Task: estimate the RPBE ΔSCF on r2SCAN+rVV10 geometries result for a surface Ta atom (bonded to 5 N, and to N of the adsorbate; 0.5 Å below the adsorbate-free surface's top heavy atom; one of 3 alike) beside intact adsorbed benzotriazole on adsorbate-free cubic-phase TaN(100) with structural distortion (coverage 0.65 per nm²) (remark: its lab check passed, but had no case like this; the thin slab distorts; the surface is metastable, as it has a lower form; the slab is probably too thin, so it may be 0.4 eV off).
Answer: tantalum 4f7/2 core-electron binding energy shift (ΔCEBE) from the same level in the substrate -0.14 eV

Q: What does r2SCAN ΔSCF on r2SCAN+rVV10 geometries give for a Ta atom (in C6H18N3Ta; bonded to 3 N, and to 3 O of the surface) of the adsorbed product of the step O-H* + O-Ta(NMe2)4* → (O)2Ta(NMe2)3* + HNMe2 (earlier: Ta(NMe2)5 binds at O-H and loses NMe2 as HNMe2) on hydroxylated (0001) surface of hexagonal La2O3 with 10.0 OH groups per nm² (coverage 0.83 per nm²) (remark: not checked against measurements; one of several forms of this termination; the surface is metastable, as it has a lower form; the product may have lower forms; a little less sure, as it converged slowly; less sure for a transition metal in a compound)?
A: The Ta 4f7/2 binding energy shift with respect to the Ta atom bonded to 5 N in Ta(NMe2)5 vapour is -1.22 eV and the final-state (screening) part of the Ta 4f7/2 shift (relative to Ta bonded to 5 N in gaseous Ta(NMe2)5) is -0.66 eV.

Task: estimate the RPBE ΔSCF on r2SCAN+rVV10 geometries result for a Ta atom (in C8H24N4Ta; bonded to 4 N, and to N of the surface) of the adsorbed product of the step N-H* + Ta(NMe2)5 → N-Ta(NMe2)4* + HNMe2 on TiN(111), with a full layer of NH in the places of the next N (coverage 1.08 per nm²) (remark: not checked against measurements; an idealized termination; the product may have lower forms; less sure for a transition metal in a compound).
Answer: core-level Ta 4f7/2 binding-energy shift (relative to Ta bonded to 5 N in gaseous Ta(NMe2)5, after adding the adsorbate-free surface's work function) -2.02 eV

Task: estimate the r2SCAN ΔSCF on r2SCAN+rVV10 geometries result for a Ta atom (in Cl4Ta; bonded to 4 Cl, and to O of the surface) of the adsorbed product of the step O-H* + TaCl5 → O-TaCl4* + HCl on amorphous Ta2O5 with 4.7 OH per nm² (coverage 0.79 per nm²) (remark: its lab check passed, but had no case like this; one small patch, and a learned potential made the glass; the surface is metastable, as it has a lower form; the product may have lower forms; less sure for a transition metal in a compound).
Answer: tantalum 4f7/2 core-electron binding energy shift (ΔCEBE) from the same level in the substrate 0.31 eV, Ta 4f7/2 BE shift from the substrate line (initial-state part only) 0.12 eV and final-state contribution to the Ta 4f7/2 core-level shift relative to the substrate peak 0.19 eV